Relaxed structures from a DFT study of Ti at the Σ9 (221)[1-10] symmetric tilt grain boundary in fcc Ir

They can include metastable forms and reference structures, such as a clean host or a free molecule. Learned potentials proposed many of the starting structures, and made any amorphous part.

A periodic cell (Ir151Ti), relaxed in r2SCAN with the first 24 atoms held:
152
Lattice="5.4376 8.1564 0 -5.4376 8.1564 0 0 0 24.9579" pbc="T T T"
Ir -3.399 6.175 0.545
Ir -0.68 6.175 0.545
Ir 2.039 6.175 0.545
Ir -0.68 14.331 0.545
Ir -4.758 8.354 1.165
Ir -2.039 8.355 1.165
Ir 0.68 8.355 1.165
Ir 3.399 8.355 1.165
Ir -0.68 2.534 1.722
Ir -3.399 10.689 1.722
Ir -0.68 10.69 1.722
Ir 2.039 10.69 1.722
Ir -2.039 6.612 23.236
Ir 0.68 6.612 23.236
Ir 3.399 6.612 23.236
Ir 0.68 14.768 23.236
Ir -0.68 4.277 23.792
Ir 2.039 4.277 23.792
Ir -0.68 12.433 23.792
Ir 2.039 12.433 23.792
Ir 0.68 2.096 24.413
Ir -2.039 10.253 24.413
Ir 0.68 10.253 24.413
Ir 3.399 10.253 24.413
Ir -2.04 4.755 2.401
Ir 0.68 4.755 2.401
Ir -2.04 12.912 2.401
Ir 0.679 12.912 2.402
Ir -3.398 7.019 3.056
Ir -0.68 7.019 3.055
Ir 2.039 7.019 3.056
Ir -0.68 15.175 3.057
Ir 0.678 1.139 3.676
Ir -2.039 9.296 3.676
Ir 0.68 9.296 3.677
Ir 3.4 9.295 3.676
Ir -0.68 3.394 4.304
Ir 2.037 3.394 4.304
Ir -0.68 11.551 4.315
Ir 2.04 11.551 4.304
Ir -2.041 5.66 4.974
Ir 0.678 5.661 4.975
Ir 3.396 5.662 4.976
Ir 0.679 13.817 4.976
Ir -3.399 7.945 5.597
Ir -0.68 7.945 5.602
Ir 2.04 7.944 5.597
Ir 4.758 7.942 5.605
Ir 0.678 2.035 6.236
Ir -2.043 10.189 6.242
Ir 0.683 10.189 6.242
Ir 3.4 10.191 6.236
Ir -0.681 4.277 6.877
Ir 2.038 4.279 6.88
Ir -0.681 12.431 6.866
Ir 2.038 12.435 6.88
Ir -2.039 6.564 7.502
Ir 0.681 6.565 7.502
Ir 3.4 6.565 7.507
Ir 0.68 14.722 7.508
Ir -3.387 8.848 8.152
Ir -0.679 8.841 8.173
Ir 2.028 8.847 8.151
Ir 4.758 8.827 8.176
Ir 0.679 2.92 8.808
Ir -2.038 11.089 8.819
Ir 0.678 11.089 8.818
Ir 3.398 11.075 8.809
Ir -3.41 5.206 9.43
Ir -0.681 5.206 9.419
Ir 2.05 5.206 9.43
Ir -0.68 13.362 9.442
Ir -4.744 7.459 10.076
Ir -2.039 7.475 10.064
Ir 0.678 7.476 10.064
Ir 3.383 7.459 10.073
Ir -0.68 1.49 10.796
Ir -3.412 9.675 10.763
Ir -0.68 9.703 10.759
Ir 2.052 9.674 10.764
Ir -2.037 3.866 11.306
Ir 0.677 3.867 11.306
Ir -2.042 12.074 11.334
Ir 0.681 12.072 11.333
Ir -3.372 6.055 11.921
Ir -0.681 6.057 11.93
Ir 2.01 6.057 11.92
Ti -0.681 14.277 11.963
Ir 0.688 2 13.037
Ir -2.037 10.144 13.017
Ir 0.678 10.145 13.018
Ir 3.392 10.156 13.037
Ir -3.409 7.963 13.635
Ir -0.68 7.964 13.639
Ir 2.048 7.963 13.633
Ir 4.759 7.993 13.641
Ir -2.042 5.627 14.196
Ir 0.678 5.628 14.196
Ir 3.38 5.619 14.168
Ir 0.695 13.777 14.171
Ir -0.681 3.408 14.89
Ir 2.042 3.406 14.882
Ir -0.681 11.563 14.877
Ir 2.034 11.563 14.882
Ir -2.039 9.293 15.528
Ir 0.679 9.293 15.528
Ir 0.687 1.148 15.557
Ir 3.391 9.303 15.557
Ir -0.68 15.168 16.128
Ir -3.401 7.025 16.153
Ir -0.68 7.019 16.151
Ir 2.041 7.024 16.153
Ir -2.042 4.767 16.785
Ir 0.682 4.767 16.785
Ir -2.032 12.923 16.787
Ir 0.673 12.922 16.788
Ir -0.68 10.652 17.449
Ir -0.68 2.498 17.459
Ir -3.398 10.651 17.452
Ir 2.038 10.651 17.452
Ir -4.761 8.362 18.081
Ir -2.04 8.365 18.077
Ir 0.679 8.365 18.078
Ir 3.4 8.361 18.081
Ir -3.4 6.12 18.717
Ir -0.68 6.12 18.717
Ir 2.04 6.12 18.717
Ir -0.68 14.278 18.72
Ir -2.039 3.875 19.357
Ir 0.679 3.875 19.358
Ir -2.039 12.029 19.354
Ir 0.68 12.029 19.355
Ir -0.68 1.587 19.983
Ir -3.399 9.744 19.98
Ir -0.68 9.741 19.977
Ir 2.039 9.744 19.981
Ir -4.758 7.477 20.654
Ir -2.04 7.476 20.652
Ir 0.679 7.477 20.652
Ir 3.398 7.477 20.654
Ir -3.4 5.221 21.28
Ir -0.68 5.221 21.278
Ir 2.04 5.22 21.279
Ir -0.68 13.379 21.281
Ir 0.681 2.945 21.901
Ir -2.039 11.101 21.898
Ir 0.68 11.101 21.898
Ir 3.398 11.101 21.901
Ir -3.398 8.837 22.555
Ir -0.679 8.837 22.553
Ir 2.039 8.837 22.555
Ir 4.759 8.837 22.555

A slab (Ir151Ti), relaxed in r2SCAN with the first 24 atoms held:
152
Lattice="5.4376 8.1564 0 -5.4376 8.1564 0 0 0 36.75" pbc="T T F"
Ir -2.041 6.624 16.655
Ir 0.678 6.623 16.655
Ir 3.397 6.624 16.655
Ir 0.678 14.78 16.655
Ir -0.682 4.281 17.218
Ir 2.037 4.28 17.218
Ir -0.681 12.437 17.218
Ir 2.037 12.437 17.218
Ir 0.678 2.099 17.826
Ir -2.041 10.255 17.826
Ir 0.678 10.255 17.826
Ir 3.397 10.255 17.826
Ir -3.401 6.177 18.92
Ir -0.682 6.177 18.92
Ir 2.037 6.177 18.92
Ir -0.681 14.333 18.92
Ir -4.76 8.358 19.527
Ir -2.041 8.359 19.527
Ir 0.678 8.359 19.527
Ir 3.397 8.359 19.527
Ir -0.682 2.546 20.09
Ir -3.401 10.701 20.09
Ir -0.681 10.702 20.09
Ir 2.037 10.702 20.09
Ir 0.681 1.943 6.501
Ir -2.038 10.099 6.501
Ir 0.681 10.099 6.501
Ir 3.4 10.099 6.501
Ir -3.399 7.924 7.084
Ir -0.68 7.924 7.084
Ir 2.039 7.924 7.084
Ir 4.758 7.924 7.084
Ir -2.041 5.707 7.699
Ir 0.678 5.707 7.699
Ir 3.397 5.707 7.699
Ir 0.678 13.864 7.699
Ir -0.68 3.437 8.208
Ir 2.039 3.437 8.208
Ir -0.68 11.594 8.208
Ir 2.039 11.593 8.208
Ir 0.682 1.144 8.962
Ir -2.037 9.3 8.962
Ir 0.682 9.3 8.962
Ir 3.4 9.3 8.962
Ir -3.397 7.006 9.603
Ir -0.678 7.006 9.603
Ir 2.04 7.006 9.602
Ir -0.678 15.162 9.603
Ir -2.036 4.741 10.197
Ir 0.683 4.741 10.197
Ir -2.036 12.898 10.197
Ir 0.683 12.898 10.197
Ir -0.679 2.49 10.86
Ir -3.398 10.646 10.86
Ir -0.679 10.646 10.86
Ir 2.04 10.646 10.86
Ir -4.759 8.376 11.476
Ir -2.041 8.376 11.476
Ir 0.678 8.376 11.476
Ir 3.397 8.376 11.476
Ir -3.399 6.123 12.145
Ir -0.68 6.123 12.144
Ir 2.039 6.123 12.144
Ir -0.68 14.28 12.145
Ir -2.038 3.883 12.763
Ir 0.681 3.883 12.763
Ir -2.038 12.039 12.763
Ir 0.681 12.039 12.763
Ir -0.68 1.596 13.4
Ir -3.399 9.752 13.4
Ir -0.68 9.752 13.401
Ir 2.039 9.752 13.4
Ir -4.759 7.478 14.069
Ir -2.04 7.477 14.07
Ir 0.679 7.477 14.07
Ir 3.397 7.477 14.069
Ir -3.4 5.224 14.696
Ir -0.681 5.224 14.695
Ir 2.037 5.224 14.696
Ir -0.682 13.381 14.695
Ir 0.679 2.955 15.318
Ir -2.039 11.112 15.318
Ir 0.679 11.112 15.318
Ir 3.398 11.112 15.318
Ir -3.401 8.846 15.96
Ir -0.681 8.847 15.961
Ir 2.038 8.846 15.96
Ir 4.756 8.846 15.961
Ir -2.042 4.769 20.783
Ir 0.678 4.768 20.784
Ir -2.043 12.926 20.781
Ir 0.679 12.925 20.781
Ir -3.4 7.032 21.424
Ir -0.681 7.032 21.428
Ir 2.038 7.033 21.424
Ir -0.681 15.188 21.43
Ir 0.675 1.148 22.046
Ir 3.398 9.304 22.047
Ir -2.044 9.3 22.053
Ir 0.68 9.3 22.052
Ir -0.682 3.398 22.675
Ir 2.037 3.401 22.677
Ir -0.682 11.55 22.659
Ir 2.037 11.557 22.676
Ir -2.043 5.675 23.345
Ir 0.68 5.676 23.346
Ir 3.4 5.678 23.345
Ir 0.676 13.834 23.345
Ir -3.388 7.97 23.966
Ir -0.68 7.964 23.984
Ir 2.029 7.97 23.965
Ir 4.757 7.958 23.982
Ir 0.682 2.044 24.604
Ir -2.038 10.205 24.609
Ir 0.675 10.204 24.608
Ir 3.393 10.201 24.603
Ir -0.682 4.298 25.274
Ir 2.049 4.302 25.272
Ir -0.682 12.464 25.26
Ir 2.025 12.458 25.272
Ir -2.041 6.561 25.887
Ir 0.68 6.561 25.888
Ir 3.403 6.564 25.891
Ir 0.674 14.722 25.891
Ir -3.409 8.795 26.539
Ir -0.68 8.822 26.544
Ir 2.049 8.796 26.538
Ir 4.759 8.811 26.545
Ir 0.688 2.923 27.142
Ir -2.024 11.107 27.146
Ir 0.665 11.105 27.147
Ir 3.389 11.08 27.141
Ir -3.426 5.222 27.785
Ir -0.68 5.228 27.78
Ir 2.066 5.22 27.787
Ti -0.681 13.363 27.855
Ir -4.76 7.5 28.527
Ir -2.042 7.526 28.525
Ir 0.678 7.526 28.525
Ir 3.396 7.504 28.53
Ir -0.683 1.627 29.034
Ir -3.392 9.803 29.038
Ir -0.683 9.798 29.05
Ir 2.027 9.802 29.038
Ir -2.023 3.847 29.655
Ir 0.657 3.846 29.657
Ir -2.03 12.008 29.664
Ir 0.664 12.009 29.663
Ir -3.406 6.019 30.234
Ir -0.681 6.027 30.233
Ir 2.042 6.021 30.233
Ir -0.681 14.185 30.233

A slab (Ir151Ti), relaxed in r2SCAN with the first 24 atoms held:
152
Lattice="5.4376 8.1564 0 -5.4376 8.1564 0 0 0 36.75" pbc="T T F"
Ir -2.041 6.624 16.655
Ir 0.678 6.623 16.655
Ir 3.397 6.624 16.655
Ir 0.678 14.78 16.655
Ir -0.682 4.281 17.218
Ir 2.037 4.28 17.218
Ir -0.681 12.437 17.218
Ir 2.037 12.437 17.218
Ir 0.678 2.099 17.826
Ir -2.041 10.255 17.826
Ir 0.678 10.255 17.826
Ir 3.397 10.255 17.826
Ir -3.401 6.177 18.92
Ir -0.682 6.177 18.92
Ir 2.037 6.177 18.92
Ir -0.681 14.333 18.92
Ir -4.76 8.358 19.527
Ir -2.041 8.359 19.527
Ir 0.678 8.359 19.527
Ir 3.397 8.359 19.527
Ir -0.682 2.546 20.09
Ir -3.401 10.701 20.09
Ir -0.681 10.702 20.09
Ir 2.037 10.702 20.09
Ir 0.68 1.943 6.502
Ir -2.039 10.1 6.502
Ir 0.68 10.1 6.502
Ir 3.398 10.1 6.502
Ir -3.4 7.925 7.084
Ir -0.681 7.925 7.084
Ir 2.038 7.925 7.084
Ir 4.757 7.925 7.084
Ir -2.042 5.708 7.699
Ir 0.677 5.708 7.699
Ir 3.396 5.708 7.699
Ir 0.677 13.864 7.699
Ir -0.681 3.438 8.208
Ir 2.038 3.438 8.209
Ir -0.681 11.594 8.209
Ir 2.038 11.594 8.208
Ir 0.68 1.145 8.963
Ir -2.038 9.301 8.963
Ir 0.68 9.301 8.963
Ir 3.399 9.301 8.963
Ir -3.398 7.007 9.603
Ir -0.68 7.007 9.603
Ir 2.039 7.007 9.603
Ir -0.68 15.163 9.603
Ir -2.037 4.742 10.198
Ir 0.681 4.742 10.197
Ir -2.037 12.898 10.197
Ir 0.681 12.898 10.197
Ir -0.68 2.49 10.861
Ir -3.399 10.647 10.861
Ir -0.68 10.647 10.861
Ir 2.039 10.647 10.861
Ir -4.76 8.377 11.476
Ir -2.042 8.377 11.476
Ir 0.677 8.377 11.476
Ir 3.396 8.377 11.476
Ir -3.4 6.124 12.145
Ir -0.681 6.124 12.145
Ir 2.038 6.124 12.145
Ir -0.681 14.28 12.145
Ir -2.039 3.883 12.763
Ir 0.68 3.883 12.763
Ir -2.039 12.04 12.763
Ir 0.68 12.04 12.763
Ir -0.681 1.596 13.401
Ir -3.399 9.753 13.401
Ir -0.681 9.753 13.401
Ir 2.038 9.753 13.401
Ir -4.76 7.478 14.07
Ir -2.041 7.478 14.069
Ir 0.678 7.478 14.07
Ir 3.397 7.478 14.07
Ir -3.401 5.225 14.696
Ir -0.682 5.225 14.696
Ir 2.037 5.225 14.696
Ir -0.682 13.381 14.696
Ir 0.678 2.956 15.318
Ir -2.04 11.112 15.318
Ir 0.679 11.112 15.318
Ir 3.397 11.112 15.318
Ir -3.4 8.847 15.96
Ir -0.681 8.847 15.96
Ir 2.037 8.847 15.961
Ir 4.756 8.847 15.961
Ir -2.041 4.767 20.784
Ir 0.678 4.765 20.775
Ir -2.041 12.925 20.786
Ir 0.677 12.921 20.775
Ir -3.406 7.029 21.431
Ir -0.676 7.029 21.431
Ir 2.038 7.037 21.423
Ir -0.681 15.193 21.424
Ir -2.042 9.299 22.031
Ir 0.677 1.147 22.053
Ir 0.676 9.304 22.053
Ir 3.396 9.304 22.051
Ir -0.68 3.399 22.677
Ir 2.041 3.4 22.677
Ir -0.685 11.557 22.678
Ir 2.035 11.556 22.677
Ir -2.04 5.677 23.348
Ir 0.672 5.681 23.327
Ir 3.397 5.672 23.342
Ir 0.685 13.837 23.327
Ir -3.396 7.964 23.988
Ir -0.684 7.963 23.987
Ir 2.036 7.959 23.984
Ir 4.76 7.959 23.985
Ir 0.689 2.048 24.605
Ir -2.04 10.212 24.615
Ir 0.667 10.205 24.605
Ir 3.397 10.203 24.605
Ir -0.679 4.291 25.27
Ir 2.042 4.297 25.269
Ir 2.034 12.447 25.27
Ir -0.685 12.454 25.269
Ir 0.69 6.544 25.876
Ir -2.041 6.567 25.883
Ir 3.397 6.558 25.887
Ir 0.667 14.702 25.876
Ir -3.386 8.831 26.544
Ir -0.69 8.83 26.544
Ir 2.034 8.821 26.545
Ir 4.765 8.821 26.545
Ir 0.705 2.93 27.145
Ir 0.654 11.088 27.145
Ir 3.399 11.09 27.141
Ti -2.04 11.076 27.216
Ir -3.402 5.234 27.776
Ir -0.679 5.234 27.776
Ir 2.047 5.2 27.78
Ir -0.69 13.356 27.779
Ir -4.751 7.543 28.525
Ir -2.041 7.535 28.533
Ir 0.669 7.543 28.528
Ir 3.397 7.523 28.523
Ir -0.69 1.64 29.039
Ir 2.041 9.796 29.039
Ir -3.39 9.793 29.059
Ir -0.696 9.793 29.059
Ir -2.042 3.856 29.647
Ir 0.688 3.856 29.658
Ir -2.042 12.004 29.651
Ir 0.666 12.012 29.658
Ir -3.404 6.03 30.233
Ir -0.677 6.031 30.233
Ir 2.026 6.056 30.229
Ir -0.67 14.212 30.228

A slab (Ir151Ti), relaxed in r2SCAN with the first 24 atoms held:
152
Lattice="5.4376 8.1564 0 -5.4376 8.1564 0 0 0 36.75" pbc="T T F"
Ir -2.041 6.624 16.655
Ir 0.678 6.623 16.655
Ir 3.397 6.624 16.655
Ir 0.678 14.78 16.655
Ir -0.682 4.281 17.218
Ir 2.037 4.28 17.218
Ir -0.681 12.437 17.218
Ir 2.037 12.437 17.218
Ir 0.678 2.099 17.826
Ir -2.041 10.255 17.826
Ir 0.678 10.255 17.826
Ir 3.397 10.255 17.826
Ir -3.401 6.177 18.92
Ir -0.682 6.177 18.92
Ir 2.037 6.177 18.92
Ir -0.681 14.333 18.92
Ir -4.76 8.358 19.527
Ir -2.041 8.359 19.527
Ir 0.678 8.359 19.527
Ir 3.397 8.359 19.527
Ir -0.682 2.546 20.09
Ir -3.401 10.701 20.09
Ir -0.681 10.702 20.09
Ir 2.037 10.702 20.09
Ir 0.678 1.944 6.501
Ir -2.041 10.101 6.501
Ir 0.678 10.101 6.501
Ir 3.397 10.101 6.501
Ir -3.402 7.926 7.083
Ir -0.683 7.926 7.083
Ir 2.036 7.926 7.083
Ir 4.755 7.926 7.083
Ir -2.044 5.709 7.698
Ir 0.675 5.709 7.698
Ir 3.394 5.709 7.698
Ir 0.675 13.865 7.698
Ir -0.682 3.438 8.207
Ir 2.036 3.438 8.207
Ir -0.682 11.595 8.207
Ir 2.036 11.595 8.207
Ir 0.679 1.145 8.961
Ir -2.04 9.302 8.962
Ir 0.679 9.302 8.961
Ir 3.398 9.302 8.962
Ir -3.4 7.007 9.602
Ir -0.681 7.007 9.602
Ir 2.038 7.007 9.602
Ir -0.681 15.164 9.602
Ir -2.039 4.742 10.197
Ir 0.68 4.742 10.197
Ir -2.039 12.899 10.197
Ir 0.68 12.899 10.197
Ir -0.681 2.491 10.86
Ir -3.4 10.647 10.86
Ir -0.681 10.647 10.86
Ir 2.037 10.647 10.86
Ir -4.762 8.377 11.475
Ir -2.043 8.377 11.475
Ir 0.676 8.377 11.475
Ir 3.395 8.377 11.475
Ir -3.401 6.124 12.144
Ir -0.682 6.124 12.144
Ir 2.037 6.124 12.144
Ir -0.682 14.281 12.144
Ir -2.04 3.883 12.763
Ir 0.679 3.884 12.763
Ir -2.04 12.04 12.762
Ir 0.679 12.04 12.763
Ir -0.682 1.597 13.4
Ir -3.4 9.753 13.4
Ir -0.682 9.753 13.4
Ir 2.037 9.753 13.4
Ir -4.76 7.478 14.069
Ir -2.042 7.478 14.069
Ir 0.677 7.478 14.069
Ir 3.396 7.478 14.069
Ir -3.402 5.225 14.695
Ir -0.683 5.225 14.695
Ir 2.036 5.225 14.695
Ir -0.683 13.381 14.695
Ir 0.678 2.956 15.317
Ir -2.041 11.113 15.318
Ir 0.678 11.112 15.317
Ir 3.397 11.112 15.318
Ir -3.401 8.847 15.96
Ir -0.682 8.847 15.96
Ir 2.037 8.847 15.96
Ir 4.756 8.847 15.96
Ir -2.041 4.767 20.782
Ir 0.678 4.768 20.779
Ir -2.041 12.922 20.786
Ir 0.678 12.924 20.779
Ir -3.401 7.03 21.427
Ir -0.68 7.031 21.428
Ir 2.04 7.032 21.426
Ir -0.682 15.188 21.426
Ir 0.675 1.147 22.045
Ir 0.68 9.303 22.046
Ir 3.396 9.303 22.048
Ir -2.041 9.296 22.057
Ir -0.68 3.398 22.674
Ir 2.034 3.4 22.677
Ir -0.679 11.556 22.678
Ir 2.035 11.555 22.674
Ir -2.04 5.671 23.339
Ir 0.68 5.668 23.34
Ir 3.397 5.668 23.349
Ir 0.677 13.824 23.339
Ir -3.402 7.957 23.982
Ir -0.678 7.956 23.981
Ir 2.042 7.96 23.979
Ir 4.754 7.959 23.98
Ir 0.683 2.046 24.602
Ir -2.04 10.197 24.586
Ir 0.674 10.203 24.602
Ir 3.397 10.204 24.6
Ir -0.678 4.298 25.271
Ir 2.038 4.297 25.278
Ir -0.682 12.454 25.279
Ir 2.033 12.455 25.271
Ir -2.039 6.57 25.885
Ir 0.667 6.58 25.858
Ir 3.398 6.564 25.887
Ir 0.692 14.737 25.858
Ir -3.391 8.826 26.54
Ir -0.684 8.827 26.539
Ir 2.041 8.815 26.545
Ir 4.759 8.815 26.546
Ir 3.399 11.085 27.144
Ir 0.69 2.928 27.158
Ir -2.039 11.106 27.205
Ir 0.67 11.085 27.156
Ir -3.401 5.235 27.772
Ir -0.676 5.234 27.772
Ir 2.055 5.213 27.814
Ir -0.695 13.37 27.816
Ir -4.757 7.5 28.503
Ir -2.04 7.531 28.543
Ir 0.676 7.499 28.502
Ir 3.397 7.487 28.555
Ir -0.676 1.615 29.043
Ir 2.033 9.771 29.043
Ir -3.425 9.787 29.05
Ir -0.655 9.783 29.051
Ir -2.041 3.836 29.67
Ir 0.642 3.842 29.659
Ti -2.041 12.028 29.73
Ir 0.713 11.999 29.658
Ir -3.399 6.014 30.238
Ir -0.679 6.016 30.237
Ir 2.057 6.013 30.27
Ir -0.7 14.168 30.271
